cubic Ni3Si [#221], interstitial O (O_i) diffusion, rate-limiting transition state for 3D diffusion, O with 4 Ni and 2 Si neighbors / DFT (r2SCAN) / minimum O-Ni distance: 1.94 Å / minimum O-Si distance: 1.94 Å / O offset from the nearest ideal Ni position: 1.73 Å / jump length λ of the oxygen atom: 1.21 Å